Calculated properties

Compound, System, Method, Remark, C_Q (e²qQ/h) of ¹⁷O [MHz]
a-In-Zn-O (cation ratio In:Zn = 1:3), "O atom (bonded to 3 In and 1 Zn at 2.03 to 2.27 Å), defect-free, quenched sample 5", HSE06 on r2SCAN geometries, such values missed their lab check; a learned potential made the glass, 1.75